Calculated properties

We ran r²SCAN+rVV10 on cerium-doped ZrO$_{2}$ in the polar Pca2_1 phase, Ce on 6.25% of cation sites (lattice-matched to the polar phase's (001) plane under -1% biaxial strain, own minimum-energy orientation, cation disorder from a single Zr$_{30}$Ce$_{2}$O$_{64}$ SQS) and found that its mean Bader charge of Ce is 2.41 e, its mean Bader charge of Zr is 2.69 e and its mean Bader charge of O is -1.34 e.
We ran r²SCAN+rVV10 on polar orthorhombic (Pca21) HfO2 with Ce on 6.25% of the cation sites ((001) film at -3% biaxial strain, one quasi-random Hf30Ce2O64 cell) and found that its mean Bader charge of Ce is 2.40 e, its mean Bader charge of Hf is 2.72 e and its mean Bader charge of O is -1.35 e.
We ran r²SCAN+rVV10 on monoclinic (P21/c) Hf0.5Zr0.5O2 with Ce on 12.5% of the cation sites (clamped to the polar phase's (001) plane at -2% biaxial strain, in its own lowest orientation, one quasi-random Hf14Zr14Ce4O64 cell) (remark: the monoclinic phase is strongly distorted) and found that its mean Bader charge of Ce is 2.41 e, its mean Bader charge of Hf is 2.72 e, its mean Bader charge of Zr is 2.68 e and its mean Bader charge of O is -1.33 e.
When Ce-doped monoclinic Hf$_{0.5}$Zr$_{0.5}$O$_{2}$ (P21/c) with 6.25% of cation sites substituted (lattice-matched to the polar phase's (111) plane under -1% biaxial strain, own minimum-energy orientation, cation disorder from a single Hf$_{15}$Zr$_{15}$Ce$_{2}$O$_{64}$ SQS) is calculated with r²SCAN+rVV10 (remark: the monoclinic phase is strongly distorted), the mean Bader charge of Ce is 2.42 e, the mean Bader charge of Hf is 2.73 e, the mean Bader charge of Zr is 2.69 e and the mean Bader charge of O is -1.35 e.
We ran r²SCAN+rVV10 on polar orthorhombic (Pca21) HfO2 with Ce on 12.5% of the cation sites, with the dopants filling adjacent cation planes in turn, normal to the polar phase's a axis (stress-free, Hf28Ce4O64 cell) and found that its mean Bader charge of Ce is 2.41 e, its mean Bader charge of Hf is 2.73 e and its mean Bader charge of O is -1.34 e.
When Ce-doped tetragonal HfO$_{2}$ (P42/nmc) with 9.38% of the cation sites substituted (zero stress, one Hf$_{29}$Ce$_{3}$O$_{64}$ special quasirandom structure (SQS)) is calculated with r²SCAN+rVV10, the mean Bader charge of Ce is 2.42 e, the mean Bader charge of Hf is 2.74 e and the mean Bader charge of O is -1.35 e.
We ran r²SCAN+rVV10 on Ce-doped tetragonal Hf$_{0.5}$Zr$_{0.5}$O$_{2}$ (P42/nmc) with 6.25% of the cation sites substituted (zero stress, one Hf$_{15}$Zr$_{15}$Ce$_{2}$O$_{64}$ special quasirandom structure (SQS)) and found that its mean Bader charge of Ce is 2.42 e, its mean Bader charge of Hf is 2.74 e, its mean Bader charge of Zr is 2.70 e and its mean Bader charge of O is -1.35 e.
When Ce-doped tetragonal ZrO$_{2}$ (P42/nmc) with 25% of the cation sites substituted (zero stress, one Zr$_{24}$Ce$_{8}$O$_{64}$ special quasirandom structure (SQS)) is calculated with r²SCAN+rVV10, the mean Bader charge of Ce is 2.41 e, the mean Bader charge of Zr is 2.69 e and the mean Bader charge of O is -1.31 e.
When Ce-doped tetragonal HfO$_{2}$ (P42/nmc) with 6.25% of the cation sites substituted (zero stress, one Hf$_{30}$Ce$_{2}$O$_{64}$ special quasirandom structure (SQS)) is calculated with r²SCAN+rVV10, the mean Bader charge of Ce is 2.42 e, the mean Bader charge of Hf is 2.74 e and the mean Bader charge of O is -1.36 e.
We ran r²SCAN+rVV10 on Ce-doped tetragonal ZrO$_{2}$ (P42/nmc) with 12.5% of the cation sites substituted (lattice-matched to the polar phase's (111) plane under 0% biaxial strain, own minimum-energy orientation, cation disorder from a single Zr$_{28}$Ce$_{4}$O$_{64}$ SQS) and found that its mean Bader charge of Ce is 2.41 e, its mean Bader charge of Zr is 2.70 e and its mean Bader charge of O is -1.33 e.
When HfO$_{2}$ in the antipolar Pbca structure with a cation-site Ce doping level of 18.8% (zero stress, one Hf$_{26}$Ce$_{6}$O$_{64}$ special quasirandom structure (SQS)) is calculated with r²SCAN+rVV10, the mean Bader charge of Ce is 2.41 e, the mean Bader charge of Hf is 2.73 e and the mean Bader charge of O is -1.33 e.
We ran r²SCAN+rVV10 on HfO$_{2}$ in the antipolar Pbca structure with a cation-site Ce doping level of 12.5% (zero stress, one Hf$_{28}$Ce$_{4}$O$_{64}$ special quasirandom structure (SQS)) and found that its mean Bader charge of Ce is 2.41 e, its mean Bader charge of Hf is 2.73 e and its mean Bader charge of O is -1.34 e.